First-principles data

| Crystal | Space group | Case | Theory | Result |
|---|---|---|---|---|
| GaAl<sub>7</sub>Ca<sub>2</sub>O<sub>14</sub> | P1 | - | r2SCAN | mean distance from Al to its 4 nearest neighbours 1.764 Å |
| Cu<sub>4</sub>Sc<sub>3</sub>Si<sub>2</sub> | P-62m | - | PBEsol | phonon-limited resistivity at 300 K 21.7 μΩ cm |
| IrBaAgH<sub>6</sub> | F-43m | on the lattice of NaBaIrH6 | r2SCAN | lowest optical phonon at the zone centre (negative if imaginary) -41.06 cm⁻¹; mean electronic relative permittivity 4.399; long-wavelength refractive index (mean over directions) 2.098; birefringence (extraordinary less ordinary index) 0.000 |
| CuAuSi | F-43m | - | LDA | formation energy -0.02 eV/atom |
| InZnHf<sub>2</sub> | P4/mmm | - | HSE06 | theoretical band gap 0.00 eV |
| OsTlOCl4 | C2/m | - | r²SCAN+rVV10 | lattice constant a 11.85 Å; lattice constant b 3.682 Å; lattice constant c 7.297 Å; density 6.090 g/cm³; mean distance to the nearest neighbour 2.310 Å; β of the conventional cell 108.9 ° |
| GaCo<sub>2</sub>Y<sub>3</sub> | P4/mmm | -1.5% biaxial strain in the (001) plane | PBEsol | volume 19.2 Å³/atom |
| LaInSiGe | P3m1 | - | HSE06 | formation energy -0.49 eV/atom |